DFT results

When substitutional Os on the Zr site in monoclinic ZrO$_{2}$ (total magnetization (μB): 3 for q = +1, 2 for q = 0) is calculated with HSE06 + one-dimensional multiphonon theory (remark: the host also self-traps holes; other routes probably dominate; such values missed their lab check badly, and real capture can be far faster), the direct multiphonon capture cross-section at 300 K (hole capture at charge 0) is 3.8e-24 cm², the direct multiphonon capture cross-section at 450 K (hole capture at charge 0) is 3.1e-23 cm², the direct multiphonon capture coefficient at 300 K (hole capture at charge 0) is 2.4e-17 cm³/s and the activation energy of the capture cross-section near 300 K (hole capture at charge 0) is 0.10 eV.
When an In atom (bonded to 5 O at 2.06 to 2.27 Å) in amorphous In-Ga-O with In:Ga = 3:1 (quenched sample no. 2, free of defects) is calculated with HSE06 on r²SCAN geometries (remark: such values missed their lab check, which had only other elements; a learned potential made the glass), the quadrupole coupling C_Q of ¹¹⁵In is -287 MHz.
We ran rev-vdW-DF2//r²SCAN+rVV10 on the reaction Ru(tmm)(CO)3 → Ru(tmm)(CO)2* + CO* (Ru(tmm)(CO)3 = tricarbonyl(trimethylenemethane)ruthenium) at a full inhibitor layer of bis(dimethylamino)dimethylsilane (bound by SiMe2(NMe2)2 → SiC6H17N2* + ½ H2; 1.9 per nm²) on clean Ru(0001) (surface cell area 1.57 nm²) (remark: not checked against measurements; the inhibitors move aside, over an unknown barrier; the top may be a constrained point on the way into the layer) and found that its transition-state energy (relative to the separated reactants) is 1.05 eV and its shift of the transition-state energy by the inhibitor (inhibited less uninhibited surface, each at its best site) is 4.38 eV.
We ran HSE06 on r²SCAN+rVV10 geometries on an unsupported (101) slab of rutile TiO$_{2}$ (space group P42/mnm) containing 3 cation layers (no adsorbates) (remark: not checked against measurements) and found that its surface energy (mean of both faces) is 1.28 J/m2 and its magnitude of the difference between its faces' vacuum levels is 0.00 eV.